Boltzmann equation in PET-OMat, on a structure that the potential relaxed and DFT didn't predicts that cubic TiV2O4 (Fd-3m, no. 227) (temperature: 300) (remark: without scattering by spins) has an average lattice thermal conductivity at 300 K from the Boltzmann transport equation with a machine-learned potential of 26.50 W m-1 K-1, a largest principal value of the lattice thermal conductivity tensor at 300 K (machine learning interatomic potential, phonon BTE) of 26.50 W m-1 K-1, a LTC in the most thermally resistive direction at 300 K from the phonon Boltzmann equation with MLIP force constants of 26.50 W m-1 K-1, a ratio of maximum to minimum directional lattice thermal conductivity at 300 K from the Boltzmann transport equation with a machine learning interatomic potential of 1.00, a κL,avg (300 K, isotopically pure, BTE, MLIP) of 26.64 W m-1 K-1 and a MLIP lattice thermal conductivity in the a direction at 300 K from the phonon BTE of 26.50 W m-1 K-1.